| crystal | space group | case | observed | method | remark | CBM effective mass [m₀] |
|---|---|---|---|---|---|---|
| LaLiTe$_2$ | R-3m | - | - | r2SCAN | - | 0.44 |
| C$_{11}$H$_{15}$CuCl$_2$N$_2$O$_2$ | P1 | at 4 gigapascals | - | r2SCAN+D3(BJ) | doubtful | 3.52 |
| TlSeO2F | P21/m | - | - | mBJ | doubtful | 1.09 |
| KAuCl4 | P21/c | +2.4% uniaxial strain along [010], other dimensions held | - | PBEsol | - | 0.93 |
| Ti2GeSiO8 | I-4 | on the lattice of Zr2GeSiO8 | - | PBEsol | doubtful | 2.18 |
| carbon ditelluride | P4$_2$/mnm | at 2 gigapascals | - | rVV10 | doubtful | 0.44 |
| BaPtO3 | P63/mmc | - | - | r2SCAN | - | 0.95 |
| TaLuN$_2$O | P4mm | at 10 gigapascals | - | HLE17 | - | 0.26 |
| H$_4$GeNBr$_3$ | R3 | - | - | rev-vdW-DF2 | doubtful: it relaxed to a cell whose proportions differ from the given one's by over 8% | 0.39 |
| C$_{12}$H$_{12}$S$_4$ | P2$_1$/c | at 8 gigapascals | - | LDA | doubtful: the cell isn't fully relaxed | 2.95 |
| C$_{18}$H$_8$B$_2$N$_4$O$_4$ | P-1 | - | - | HSE06+D3(BJ) | - | 2.77 |
| chalcopyrite copper aluminum disulfide | I-42d | under +6.75% shear between [100] and [001] | unstrained CuAlS2 (I-42d): electron mass 0.12 m_e (single crystal, exciton reflectivity analysis) | PBEsol+D3(BJ) | doubtful: the result may have an error that comes from the set-up or the analysis | 0.28 |